Computed values

Formula; Case; Theory; Remark; Harmonic vibrational wavenumber ν̃ [1/cm]
hydroxylated α-cristobalite SiO₂(101) (single silanols, 4.9 OH/nm²); band of the O-H stretch of weakly hydrogen-bonded OH bonded to Si (one mode per cell) at the reacting site before the step O-MoCl4* + SiH4 → O-MoHCl3* + SiH3Cl (earlier: MoCl5 binds at O-H and loses Cl as HCl), 1.6 nm² cell; DFT (PBEsol); such values missed their lab check in r2SCAN+rVV10; 3479